rev-vdW-DF2 predicts that TiAgSn (No. 216) (remark: not the ground state) has a theoretical band gap of 0.0 eV.